Simulation summary

Crystal  Functional  Remark  Binding energy (at its deepest site, against the free atom, positive if bound) [eV]  Energy relative to the free atom (at the transition state for passing through) [eV]  Energy relative to bulk Ag (at its deepest site) [eV]  Energy relative to bulk Ag (at the transition state for passing through) [eV]  Energy relative to an adatom on the pristine sheet (at its deepest site) [eV]  Energy relative to an adatom on the pristine sheet (at the transition state for passing through) [eV]
one Ag atom on free-standing 1H-MoS₂ single layer with one column of S (upper and lower) substituted by O  r²SCAN+rVV10  this method missed its lab check  0.89  5.04  2.27  8.21  -0.02  5.91